{"formula": "Ag2AlBTe2Se2", "sg": "C2", "xc": "PBEsol", "remark": "doubtful", "one-third of the trace of the high-frequency dielectric tensor": 9.503, "orientationally averaged refractive index in the long-wavelength limit": 3.083}